{"compound": "bare Ru(0001) surface", "system": "reaction Ru(acac)2(CO)2 → Ru(acac)2(CO)* + CO* (Ru(acac)2(CO)2 = bis(acetylacetonato)dicarbonylruthenium) at a full inhibitor layer of aniline (bound by aniline → C6H6N* + ½ H2; 1.9 per nm²), 1.57 nm² supercell", "method": "r²SCAN+rVV10", "shorter forming-or-breaking Ru-C distance at the TS [Å]": 2.59, "reacting Ru-C distance at the transition state (longer of two) [Å]": 2.73, "reacting ruthenium–ruthenium internuclear distance in the activated complex [Å]": 2.84}